trigonal RbLaCdCl₆ (P3̄1c) was studied in r2SCAN+rVV10, where its calculated band gap equals 4.87 eV.

Within DFT-HSE06, orthorhombic Cr₂O₂ClF (Pmm2) is found to have a calculated band gap of 3.67 eV.

Within DFT-HSE06, cubic Sr₂GdPaO₆ (Fm3̄m) is found to have a calculated band gap of 4.39 eV.

Within DFT-HSE06, triclinic CaFeV(P₂O₇)₂ (P1) is found to have a calculated band gap of 2.58 eV.

Within DFT-HSE06, orthorhombic Ag₃Bi (Pmmn) is found to have a calculated band gap of 0.00 eV.

Within DFT-HSE06, RbCuNb3Cl9 (P-1) is found to have a calculated band gap of 1.57 eV.

TlBr2 (Pnna) was studied in DFT-HSE06, where its calculated band gap equals 2.32 eV.

hexagonal LaMgAl₁₁O₁₉ (lanthanum magnesium hexaaluminate) (P6₃mc) was studied in DFT-HSE06, where its calculated band gap equals 6.87 eV.

Within DFT-HSE06, orthorhombic Rb₂PO₃F (rubidium monofluorophosphate) (Pnma) is found to have a calculated band gap of 6.24 eV.

Within DFT-HSE06, orthorhombic Cs₂MgHF₃ (Immm) is found to have a calculated band gap of 5.73 eV.

cubic Yb₂ZnSe₄ (Fd3̄m) was studied in DFT-HSE06, where its calculated band gap equals 1.18 eV.

Within DFT-r2SCAN, orthorhombic La₃Ru₃Zn₈ (Immm) is found to have a calculated band gap of 0.00 eV.

monoclinic MgCr₂Ge₄O₁₂ (C2) was studied in DFT-HSE06, where its calculated band gap equals 4.40 eV.

trigonal LiSnVCl₆ (P3̄1c) was studied in r2SCAN+U, where its calculated band gap equals 1.12 eV.

Co3Rh (Pmm2) was studied in DFT-HSE06, where its calculated band gap equals 0.00 eV.

LiSGaF (LiSrGaF6) (P-31c) was studied in DFT-HSE06, where its calculated band gap equals 8.95 eV.

Within r2SCAN+rVV10, trigonal Cs₂LaTa₆O₃Br₁₅ (P3̄1c) is found to have a calculated band gap of 1.46 eV.

Within DFT-HSE06, orthorhombic SrEuGeSe₄ (Ama2) is found to have a calculated band gap of 1.89 eV.

monoclinic Rb₂Bi₂PaS₆ (C2/m) was studied in r2SCAN+rVV10, where its calculated band gap equals 0.79 eV.

Within DFT-r2SCAN, orthorhombic Gd₂YMg₃Rh₂Pd (Amm2) is found to have a calculated band gap of 0.00 eV.

monoclinic Na₂LiNp₃S₆ (C2/m) was studied in DFT-HSE06, where its calculated band gap equals 1.53 eV.

KGa(PO4)F (Pna21) was studied in DFT-HSE06, where its calculated band gap equals 6.46 eV.

Er₂CdS₄ spinel was studied in DFT-HSE06 (remark: 4f levels left out), where its calculated band gap equals 2.10 eV. Experiment gives it a band gap of 1.8 eV (spinel).

orthorhombic InGa₂Cl₇ (Pna2₁) was studied in DFT-HSE06, where its calculated band gap equals 4.59 eV.

CsCO2N4 (P-1) was studied in DFT-HSE06, where its calculated band gap equals 2.67 eV.

Within DFT-HSE06, tetragonal Ba₂YWO₆ (P4₂/m) is found to have a calculated band gap of 0.80 eV.

Within DFT-r2SCAN, Zr3Rh4Ge4 (Immm) is found to have a calculated band gap of 0.00 eV.

RbCoVCl6 (C2) was studied in DFT-HSE06, where its calculated band gap equals 2.95 eV.

monoclinic LiPt(SO₄)₂ (C2/m) was studied in DFT-HSE06, where its calculated band gap equals 2.57 eV.

Within r2SCAN+rVV10, triclinic C₁₉H₂₄N₄O₃ (P1) is found to have a calculated band gap of 3.14 eV.

orthorhombic RbMoF₆ (Immm) was studied in r2SCAN+U, where its calculated band gap equals 1.69 eV.

Within DFT-HSE06, hexagonal Rb₅AgAs₂ (P6₃/mmc) is found to have a calculated band gap of 0.72 eV.